Simulation summary

Task: estimate the PBEsol result for W₂Ru₃Cu₃ [Amm2].
Answer: elastic Debye temperature θD 408.0 K

Task: estimate the vdW-DF-C09 result for CsKPdC₂ [P3m1].
Answer: lowest optical-branch frequency at the BZ center (negative for an imaginary mode) 40.22 cm⁻¹

Q: What does PET-OMat-S (machine-learned potential) give for Cu₂PbSeTe₂ [Cmc2₁]?
A: The Hill shear modulus is 9.03 GPa, the Hill-averaged Young's modulus is 25.33 GPa, the Poisson's ratio (Hill) is 0.403, the longitudinal acoustic velocity (polycrystalline average) is 2.942 km/s, the vt (polycrystal) is 1.184 km/s and the elastic Debye temperature θD is 130.3 K.

Q: What does HISS+SOC give for TaHf₂AlB₈ [P6/mmm]?
A: The calculated band-gap energy is 0.00 eV.

Task: estimate the HSE06 result for Ir₇Ga [Fm3̄m] (remark: doubtful: it includes the strain energy of another functional's geometry).
Answer: enthalpy of formation -0.12 eV atom⁻¹

Q: What does rVV10 give for TiPtS₃Se [P3m1]?
A: The lowest optical-branch frequency at the BZ center (negative for an imaginary mode) is 12.96 cm⁻¹.

Task: estimate the WC result for TiRuAl₂ [Fm3̄m] (constrained to the TiAgAl₂ lattice).
Answer: electronic DOS in a window of about ±0.2 eV centered on the Fermi energy 1.166 states/eV per atom, average vF 2.309 10⁵ m/s, spin polarization ratio near the Fermi energy 60.85 % and maximum local spin moment 0.424 μB

Q: What does PET-OMAD-S (machine-learned potential) give for low-cristobalite GaPO₄ (remark: without LO-TO splitting)?
A: The ω_max(Γ) is 1146 cm⁻¹.